First-principles data

AgBiAsI (space group R3m) was studied in r2SCAN+D4, where its formation energy from the elements equals -0.20 eV/atom.